Within r2SCAN+rVV10 with HSE06 band edges, a missing O atom (v$_{O}$) in CsAgO (I4/mmm) (remark: further charges may be stable) is found to have a unpaired electrons (charge +1) of 1 and a unpaired electrons (charge 0) of 0.00.